First-principles data

m-hafnium oxide, chromium-for-hafnium substitution (Cr_Hf), charge 0, spin 1, about C1 symmetry, nucleus: O with 1 Cr at 2.06 Å and 3 Hf at 2.17 to 2.26 Å, 2.06 Å from the atom with the most spin by r2SCAN on HSE06 geometries (remark: in a test radical the isotropic part was over 25% off the all-electron value) => isotropic ¹⁷O hyperfine coupling a 0.34 MHz, axial ¹⁷O hyperfine coupling b (A∥ = a + 2b) 2.21 MHz
α-quartz silica (#154), boron–copper defect pair (B_Si–Cu_i), charge +1, spin 1/2, about C1 symmetry, nucleus: O with 1 B at 1.59 Å, 1 Si at 1.65 Å and 1 Cu at 1.84 Å, 1.84 Å from the atom with the most spin by DD-PBE0 on HSE06 geometries => isotropic ¹⁷O hyperfine coupling a -35.2 MHz, axial ¹⁷O hyperfine coupling b (A∥ = a + 2b) -11.7 MHz, quadrupole coupling eQVzz/h of ¹⁷O 5.61 MHz, net spin on the atom (in its Voronoi cell) 0.058 electrons
HfZrO4 (Pc), vacancy of Hf, polar orthorhombic phase, Hf and Zr in alternate (001) planes, charge -3, spin 1/2, about C1 symmetry, nucleus: O with 1 Hf at 2.11 Å, 1 Zr at 2.14 Å and 1 O at 2.20 Å, with the most spin by r2SCAN on HSE06 geometries (remark: this charge is never the stable one; in a test radical the isotropic part was over 25% off the all-electron value) => isotropic ¹⁷O hyperfine coupling a -92.0 MHz, axial ¹⁷O hyperfine coupling b (A∥ = a + 2b) -118 MHz
alpha-Al2O3 (R-3c), N on O's site next to N on O's site, charge -1, spin 1/2, about C1 symmetry, nucleus: O with 4 Al at 1.86 to 1.99 Å, 2.74 Å from the atom with the most spin by DD-PBE0 on HSE06 geometries => isotropic ¹⁷O hyperfine coupling a -10.9 MHz, axial ¹⁷O hyperfine coupling b (A∥ = a + 2b) -4.02 MHz, quadrupole coupling eQVzz/h of ¹⁷O 2.41 MHz, net spin on the atom (in its Voronoi cell) 0.023 electrons
monoclinic ZrO2 (P21/c), Si on Zr's site, charge -1, spin 1/2, about C1 symmetry, nucleus: O with 3 Zr at 2.08 to 2.18 Å, 2.69 Å from the atom with the most spin by r2SCAN on HSE06 geometries (remark: in a test radical the isotropic part was over 25% off the all-electron value) => isotropic ¹⁷O hyperfine coupling a -27.3 MHz, axial ¹⁷O hyperfine coupling b (A∥ = a + 2b) -3.32 MHz
IGZO (#10), silicon–oxygen defect pair (Si_Ga–O_i), Ga and Zn ordered in rows, charge 0, spin 1/2, about C1 symmetry, nucleus: O with 1 Si at 1.70 Å and 1 Ga at 1.83 Å, 2.02 Å from the atom with the most spin by DD-PBE0 on HSE06 geometries (remark: this charge is never the stable one) => isotropic ¹⁷O hyperfine coupling a -70.5 MHz, axial ¹⁷O hyperfine coupling b (A∥ = a + 2b) -71.6 MHz, quadrupole coupling eQVzz/h of ¹⁷O 7.30 MHz, net spin on the atom (in its Voronoi cell) 0.421 electrons
monoclinic gallium oxide, iron-for-gallium substitution (Fe_Ga), charge +1, spin 2, on the Ga site with 6 O at a mean 2.00 Å, about C1 symmetry, nucleus: O with 3 Ga at 1.86 to 2.04 Å and 1 Fe at 2.16 Å, 2.16 Å from the atom with the most spin by DD-PBE0 on HSE06 geometries (remark: the ground state is unsure) => isotropic ¹⁷O hyperfine coupling a -12.3 MHz, axial ¹⁷O hyperfine coupling b (A∥ = a + 2b) -4.04 MHz, quadrupole coupling eQVzz/h of ¹⁷O -2.36 MHz, net spin on the atom (in its Voronoi cell) 0.085 electrons